DFT results

* pyrite-type nickel diarsenide (space group Pa-3), neutral Ni-site vacancy, As-rich environment, 24 atoms per supercell: PBE formation energy 2.02 eV
* SnGe (space group Pmna), (100) surface, 4.3 Å film, hydrogen-capped: PET-MAD-S 1.6 (machine-learned potential) surface energy relative to the bulk and H2 molecules 0.458 J/m²
* NbW2(100) (space group Fmmm), 8.0 Å thin film: SevenNet-0 (machine-learned potential) surface energy 3.63 J/m2
* YScSi2O7 (space group C2): PBE lattice constant a 6.748 Å, lattice constant b 8.768 Å, lattice constant c 4.731 Å